DFT results

* bare anatase TiO2(101), recoil ejection of O from the surface, one trajectory, outermost O atom with 2 O-Ti bonds to the surface given 9.531 eV at 25° from the outward surface normal, random unshadowed azimuth, cell area 1.16 nm², T = 0 K: r2SCAN molecular dynamics restoring force F acting on the recoiling O atom at 6.16 fs 6.08 eV/Å, restoring force F acting on the recoiling O atom at 12.83 fs 2.99 eV/Å, restoring force F acting on the recoiling O atom at 23.12 fs 1.97 eV/Å, restoring force F acting on the recoiling O atom at 34.39 fs 1.21 eV/Å, restoring force F acting on the recoiling O atom at 51.13 fs 0.38 eV/Å